DFT results

With HSE06+SOC, we obtain for p-type transport in GeS2 (I-42d) a highest power factor over relaxation time (300 K) of 29 ×10¹⁰ W/(m K² s), a highest power factor over relaxation time (600 K) of 44 ×10¹⁰ W/(m K² s) and a highest power factor over relaxation time (900 K) of 46 ×10¹⁰ W/(m K² s).
With DFT (r2SCAN), we obtain for Y2MoO6 (I4_1/acd) (remark: without LO-TO splitting) a highest zone-center phonon of 916 cm⁻¹.
With DFT (r2SCAN), we obtain for Ba3Al(BO3)3 (R-3) (evaluated at temperature T = 600 K) a lattice thermal conductivity of 1.8 W/(m K), an isotopically pure lattice thermal conductivity of 1.8 W/(m K), a lattice thermal conductivity in 100 nm grains of 1.5 W/(m K), a lattice thermal diffusivity of 0.64 mm²/s, an isochoric heat capacity of 2.78 MJ/(m³ K) and a heat capacity weighted anharmonic linewidth percent of frequency of 4.2.
With DFT (r2SCAN), we obtain for ferroelectric CsH2PO4 an elastic constant (C46) of -2.0 GPa.